Calculated properties

Al<sub>4</sub>Si<sub>3</sub> [No. 146]; r²SCAN; formation energy from the elements 0.26 eV atom⁻¹
Cu<sub>3</sub>InO<sub>6</sub> [No. 8]; r²SCAN; formation energy from the elements -0.85 eV atom⁻¹
LiNbFe2SiP [P4/nmm]; r²SCAN; formation energy from the elements -0.56 eV atom⁻¹
CaAl<sub>5</sub>P<sub>3</sub> [No. 11]; r²SCAN; formation energy from the elements -0.60 eV atom⁻¹
SrInRuO<sub>5</sub> [No. 12]; r²SCAN; formation energy from the elements -1.87 eV atom⁻¹
Cu2Pd3Te4 [R-3m]; r²SCAN+rVV10; formation energy from the elements -0.23 eV atom⁻¹
Ti2TcO6 [Pnnm]; HSE; formation energy from the elements -2.65 eV atom⁻¹
indium sulfide (In<sub>2</sub>S<sub>3</sub>) [No. 169]; r²SCAN+rVV10; formation energy from the elements -0.73 eV atom⁻¹ [experiment: In2S3 (I41/amd): formation enthalpy = -355.8 kJ/mol (298 K)]
PZT 50/50 (Pb<sub>2</sub>ZrTiO<sub>6</sub>) [No. 99]; r²SCAN; formation energy from the elements -2.62 eV atom⁻¹
Ta<sub>7</sub>B<sub>2</sub> [No. 59]; r²SCAN; formation energy from the elements -0.39 eV atom⁻¹
Mn<sub>11</sub>Si<sub>9</sub>N<sub>20</sub> [No. 82]; r²SCAN; formation energy from the elements -0.98 eV atom⁻¹
ZrSi<sub>2</sub>S<sub>6</sub> [No. 15]; r²SCAN+rVV10; formation energy from the elements -1.09 eV atom⁻¹
Be<sub>3</sub>Sc<sub>2</sub>Hf<sub>3</sub>O<sub>12</sub> [No. 230]; r²SCAN; formation energy from the elements -3.44 eV atom⁻¹
RbPaS<sub>3</sub> [No. 62]; HSEsol; formation energy from the elements -1.72 eV atom⁻¹
Mn2GeSi [P21]; r²SCAN; formation energy from the elements -0.17 eV atom⁻¹
Li<sub>2</sub>MnSn<sub>3</sub>O<sub>8</sub> [No. 166]; r²SCAN+U; formation energy from the elements -2.02 eV atom⁻¹
GeSb<sub>2</sub>Po<sub>2</sub>Te<sub>2</sub> [No. 166]; r²SCAN+rVV10; formation energy from the elements -0.07 eV atom⁻¹
corundum-type indium oxide, without spin polarization; r²SCAN+U; formation energy from the elements -1.92 eV atom⁻¹ [experiment: In2O3 (α, R-3c): formation enthalpy = -925.92 kJ/mol, or -1.9193 eV/atom (298 K)]
Gd2TaO5 [P42/m]; r²SCAN; formation energy from the elements -3.43 eV atom⁻¹
Co2Ge3S8 [P-4]; r²SCAN; formation energy from the elements -0.42 eV atom⁻¹
Ga<sub>7</sub>B<sub>3</sub> [No. 12]; r²SCAN; formation energy from the elements 0.09 eV atom⁻¹
Cr<sub>2</sub>Bi<sub>3</sub> [No. 71]; r²SCAN+rVV10; formation energy from the elements 0.21 eV atom⁻¹
ScNiAg<sub>3</sub>Bi<sub>3</sub> [No. 156]; r²SCAN+rVV10; formation energy from the elements -0.23 eV atom⁻¹
Sc<sub>2</sub>Te<sub>2</sub>Se [No. 70]; r²SCAN+rVV10; formation energy from the elements -1.61 eV atom⁻¹